formula	system	theory	remark	work function of the unfunctionalized surface [eV]
pristine Ir(111)	ordered monolayer of the amine C18H39N (R-NH2 → RNH2*, R = octadecyl), 5.24 × 10¹⁴ molecules/cm², 1 per cell	BEEF-vdW on rev-vdW-DF2 geometries	not checked against measurements	5.72
pristine Al(111)	ordered monolayer of the thiol C11H25NS (R-SH → RS* + ½ H2, R = 11-aminoundecyl), 4.84 × 10¹⁴ molecules/cm², 1 per cell	rev-vdW-DF2	not checked against measurements	4.32
pristine Ag(111)	ordered monolayer of the carboxylic acid C7HF5O2 (R-COOH → RCOO* + ½ H2, R = pentafluorophenyl), 3.97 × 10¹⁴ molecules/cm², 2 per cell	optB88-vdW on rev-vdW-DF2 geometries	not checked against measurements; noisy by about 0.05 eV	4.80
pristine Pt(111)	ordered monolayer of the carboxylic acid C11H5F17O2 (R-COOH → RCOO* + ½ H2, R = 1H,1H,2H,2H-perfluorodecyl), 3.75 × 10¹⁴ molecules/cm², 1 per cell	optB88-vdW on rev-vdW-DF2 geometries	not checked against measurements; noisy by about 0.05 eV	6.00
pristine Nb(110)	ordered monolayer of the thiol C18H38S (R-SH → RS* + ½ H2, R = octadecyl), 3.72 × 10¹⁴ molecules/cm², 2 per cell	optB88-vdW on rev-vdW-DF2 geometries	not checked against measurements; noisy by about 0.05 eV	4.71
unmodified RuO2 (110) surface	ordered monolayer of the amine C18H39N (R-NH2 → RNH2*, R = octadecyl), 3.4 × 10¹⁴ molecules/cm², 2 per cell	optB88-vdW on rev-vdW-DF2 geometries	not checked against measurements; r2SCAN+rVV10's magnetism here may be an artefact; noisy by about 0.05 eV	5.75
unmodified NiAl (110) surface	ordered monolayer of the amine C12H27N (R-NH2 → RNH2*, R = dodecyl), 4.33 × 10¹⁴ molecules/cm², 1 per cell	optB88-vdW on rev-vdW-DF2 geometries	not checked against measurements; noisy by about 0.05 eV	4.92
unmodified RuAl (110) surface	ordered monolayer of the alcohol C18H38O (R-OH → RO* + ½ H2, R = octadecyl), 3.19 × 10¹⁴ molecules/cm², 2 per cell	optB88-vdW on rev-vdW-DF2 geometries	not checked against measurements; r2SCAN+rVV10's magnetism here may be an artefact; noisy by about 0.05 eV	4.92
adsorbate-free θ-phase TaN(0001) with Ta as the top layer	ordered monolayer of the carboxylic acid C13H26O2 (R-COOH → RCOO* + ½ H2, R = dodecyl), 3.84 × 10¹⁴ molecules/cm², 2 per cell	rev-vdW-DF2	not checked against measurements	5.30